DFT results

Task: estimate the PBEsol result for Ga2NP [Cm] (+1% uniaxial strain along [001]).
Answer: a 12.92 angstrom, lattice parameter b 3.508 angstrom, lattice parameter c 6.142 angstrom, calculated density 4.955 g/cm³, average nearest-neighbour interatomic distance 2.076 angstrom and smallest first-neighbour distance of phosphorus 2.252 angstrom

Task: estimate the r²SCAN result for trigonal As5In6N [P31m, trigonal].
Answer: a 7.230 angstrom, lattice parameter c 6.846 angstrom, calculated density 5.773 g/cm³ and average nearest-neighbour interatomic distance 2.443 angstrom